Simulation summary

r2SCAN+rVV10 predicts that TiCl4 adsorbed on methylated a-SiO2 slab modeling SiOCH, bearing 2.8 Si-CH3 groups and 1.4 OH groups per nm² (1.45 nm² surface unit cell) (remark: one patch of a glass that a learned potential made; the slab may have a lower form) has a shortest distance from the molecule's Ti to the surface's O of 2.29 Å, a shortest distance from the molecule's Cl to the surface's H of 2.37 Å, an elongation of the molecule's most stretched Ti-Cl bond on adsorption of 3 % and a net Bader charge of the adsorbed molecule of -0.02 e. r2SCAN+rVV10 gives tetrakis(dimethylamido)titanium adsorbed on amorphous HfO2 with 6.7 OH per nm² (1.19 nm² cell) (remark: includes a rearrangement of the surface; one patch of a glass that a learned potential made) a shortest distance from the molecule's Ti to the surface's O of 2.04 Å, a shortest distance from the molecule's N to the surface's Hf of 2.33 Å, a shortest distance from the molecule's N to the surface's H of 1.78 Å, an elongation of the molecule's most stretched Ti-N bond on adsorption of 13 % and a net Bader charge of the adsorbed molecule of 0.05 e.